Crystal, Symmetry, Method, Strong-absorption onset (α = 10 μm⁻¹) [eV], Reflectivity at 589 nm [%], Index of refraction n for 589 nm light, Extinction coefficient k at 589 nm, Index of refraction n for 193 nm light, Extinction coefficient k at 193 nm
Mg8Si3GeO16, Pm, DD-r2SCANH, 9.028, 4.695, 1.553, 0.000, 1.645, 0.000